First-principles data

Q: What does ωB97M-V//r²SCAN+rVV10 give for the reaction Al(CH3)2* → AlCH3* + CH3* (decomposition of an adsorbed fragment; the group's CH3 moves to a surface In atom that is bonded to its site, and its Al atom bonds to a surface As atom that is two bonds from its site) at two bonded surface atoms (In-CH3 and As-Al(CH3)2) on otherwise clean InAs(110) surface (1.57 nm² surface cell) (remark: r2SCAN+rVV10 missed its lab check on barriers; the surface rearranged as it relaxed)?
A: The Ea,fwd, largest local-minimum-to-saddle rise is 0.94 eV and the reverse barrier is 0.27 eV.

Task: estimate the HSE06 result for Al on Si's site next to a vacancy of N in beta-Si3N4 (P63/m) (on the N site with 3 Si neighbours at a mean 1.73 Å, net spin 1 μB at charge +1 and 0 μB at charge 0) (remark: one charge is never the lowest (negative U); such barriers missed their lab check, and real ones can be far lower).
Answer: ΔEb for hole capture, q = 0 (classical, from potential energy curves along the configuration coordinate) 0.15 eV

Task: estimate the binary-encounter-Bethe (BEB) theory on G0W0 levels//ωB97X-D3(BJ) result for gaseous CF3OCF3 (name: bis(trifluoromethyl) ether) (remark: not checked against measurements).
Answer: total electron impact ionisation cross-section at 200 eV 10.2 Å², total electron impact ionisation cross-section at 500 eV 6.87 Å² and total electron impact ionisation cross-section at 1000 eV 4.42 Å²

Task: estimate the RPBE//rev-vdW-DF2 result for an adlayer of P(CH3)3 on Al/Cu-terminated θ-CuAl2(101) (surface cell area 1.41 nm²) (remark: not checked against measurements; the surface itself rearranges; at best metastable in rev-vdW-DF2; a forced packing, past saturation).
Answer: mean adsorption energy per adsorbate at 4.3 per nm² (negative values mean binding) 0.83 eV

Q: What does r²SCAN+rVV10 give for initially bare ZrO2(-111) (monoclinic phase) + 10.5 HBr/nm² adsorbed (1.33 nm² surface cell) (remark: a rebuilt layer, which a real surface needn't reach)?
A: The vacuum-level shift ΔE_vac from the unmodified surface, with the slab-interior potential as reference is 0.70 eV.

Task: estimate the r2SCAN result for a Ga atom (bonded to 6 O; 3.34 Å from the defect) at interstitial H (charge +1; as a hydroxyl; nearest metals Ga at 2.5 Å, In at 2.6 Å, In at 2.9 Å, Ga at 3.1 Å and Ga at 3.2 Å) in amorphous In-Ga mixed oxide with a molar In-to-Ga ratio of 1:1 (remark: such values missed their lab check; a learned potential made the glass).
Answer: ⁷¹Ga quadrupole coupling constant (C_Q) -25.5 MHz and EFG asymmetry parameter η 0.48

Q: What does HSE06 on r²SCAN+rVV10 geometries give for polar orthorhombic (Pca21) HfO2 with La on 6.25% of the cation sites and compensating vacancies on 1.56% of the O sites (epitaxially strained to the (111) plane of the polar phase at +1% biaxial strain, in its own lowest-energy orientation, single Hf30La2O63 SQS) (remark: not checked against measurements)?
A: The ΔE_HOMO relative to the polar Pca2_1 film, aligned at the anions is 0.00 eV and the conduction band minimum relative to that of the polar Pca21 film (aligned at the anions) is 0.00 eV.

Task: estimate the r²SCAN+rVV10 result for a C atom (in C4H12N2Sn; bonded to 3 H and N; C-N 1.44 Å; one of 2 alike) of reacted Sn(NMe2)4 (split into C4H12N2Sn (on Al and N), C2H6N (on Al and N) and C2H6N (on Al)) on clean AlN(10-10) slab (adsorbed at a surface density of 0.59 × 10¹⁴ per cm²) (remark: other products may be lower).
Answer: minimum bond distance r_min(C–H) 1.09 Å, longest C–H bond 1.11 Å and z coordinate relative to the highest non-hydrogen atom of the slab without adsorbate 3.3 Å